WC run on Fe (#225), uniaxial strain ε = +1.5% along [111] (remark: doubtful: differences from other cells or methods may come from unequal k-meshes, smearings or other settings) finished: maximum site-projected spin moment = 0.420 μ_B; vs measured: unstrained Fe (γ, Fm-3m): ordered moment 0.7 μB (for Fe, neutron diffraction)
r2SCAN+rVV10 run on Ca2I6Mn (#162), under 2 GPa pressure finished: maximum site-projected spin moment = 4.465 μ_B
r2SCAN0 run on LiMgFeO3 (Imm2) finished: maximum site-projected spin moment = 4.241 μ_B
rev-vdW-DF2 run on AlCl6Mn (#12) finished: maximum site-projected spin moment = 3.646 μ_B
HSEsol run on Br6CsMo (#166) finished: maximum site-projected spin moment = 0.917 μ_B
r²SCAN run on CrMn2O6Zn (#146), +1.5% biaxial strain in (0001), no Poisson relaxation finished: maximum site-projected spin moment = 3.445 μ_B, strain energy per atom = 6.247 meV atom⁻¹, mean in-plane stress σ_∥ (positive = tensile) = 7.203 GPa
r²SCAN run on BiMnO4 (#141), ↑↑↓↓ spin order finished: maximum site-projected spin moment = 1.746 μ_B, energy relative to the ferromagnetically initialized state = 3.650 meV per Mn atom
MS1 run on CoCs5O2S (#123) finished: maximum site-projected spin moment = 1.780 μ_B
LDA run on Na2MnF6 (P-31m), spins alternating (11-20) planes finished: maximum site-projected spin moment = 2.817 μ_B
HSE run on CaLa2O6Rh (#148) finished: maximum site-projected spin moment = 0.747 μ_B
r2SCAN+rVV10 run on F6FeGe2 (#2), under biaxial strain of -2% in the (001) plane finished: maximum site-projected spin moment = 3.710 μ_B
AM05+U run on double perovskite FeNbO6Sr2 (#87) (remark: not the ground state) finished: maximum site-projected spin moment = 4.369 μ_B
r2SCAN+D3(BJ) run on O (P41212), at 4 GPa finished: maximum site-projected spin moment = 0.836 μ_B
HSE run on PuO2 (I41/amd) finished: maximum site-projected spin moment = 4.105 μ_B
HSE run on HfVO4 (P-421m) finished: maximum site-projected spin moment = 0.996 μ_B
GGA-PBEsol run on MnGe3S4 (Pmmm) (remark: not the ground state) finished: maximum site-projected spin moment = 4.226 μ_B